Calculated properties

1. ordered Cs0.5Rb0.5Cl (Pmma, orthorhombic): HSE06 theoretical energy band gap 6.58 eV
2. BeSn2F6 (C2): HSE06 theoretical energy band gap 4.77 eV
3. SbI2F6 (Fmmm, orthorhombic): optB86b-vdW theoretical energy band gap 0.00 eV
4. HgSb2 (P-3m1, trigonal): PBEsol theoretical energy band gap 0.00 eV
5. BaPtH3 (I4/mcm, tetragonal): PBEsol theoretical energy band gap 0.00 eV
6. Rb2(N3)I (P4/mbm, tetragonal): HSE06 theoretical energy band gap 5.32 eV
7. Ra2TlN (Cmcm, orthorhombic): r²SCAN+rVV10 theoretical energy band gap 0.00 eV
8. TlNi2S3 (R-3m, rhombohedral): HSE06 theoretical energy band gap 1.21 eV
9. ordered Mg0.5Cd0.5Cl2 (R-3m, rhombohedral): HSE06 theoretical energy band gap 5.42 eV
10. PbGe2S3 (Ama2, orthorhombic): HSE06 theoretical energy band gap 1.17 eV
11. PbSiP (P-3m1): optB86b-vdW theoretical energy band gap 0.00 eV
12. LiCa3NbN4 (P-1): r2SCAN theoretical energy band gap 2.58 eV
13. LiRhSeS (P3m1, trigonal): r²SCANh theoretical energy band gap 1.62 eV
14. Sn3SeS2 (P31, trigonal): r2SCAN theoretical energy band gap 0.30 eV
15. Li2P2S6 (C2/m): r²SCAN+D4 theoretical energy band gap 2.10 eV
16. actinium(III) iodide (Cmcm, orthorhombic): DD-r²SCANH with spin-orbit coupling theoretical energy band gap 3.53 eV
17. Au2O(SeO3)2 (Pba2, orthorhombic): HSE06 theoretical energy band gap 3.00 eV
18. barite-type strontium tetrafluoroberyllate: r2SCAN theoretical energy band gap 8.53 eV
19. BaMnAsF (P4/nmm, tetragonal): HSE06 theoretical energy band gap 1.86 eV
20. NaZnAs (Pnma): DD-r²SCANH with spin-orbit coupling theoretical energy band gap 1.51 eV
21. Cd5Te4Cl2 (C2, monoclinic): r²SCAN+rVV10 theoretical energy band gap 1.25 eV
22. Be2AlB4 (Immm): r2SCAN theoretical energy band gap 0.00 eV
23. LiYSe2 (P3m1, trigonal): r²SCAN+rVV10 theoretical energy band gap 2.47 eV
24. CaPdF4 (I4/mcm, tetragonal): r2SCAN theoretical energy band gap 1.48 eV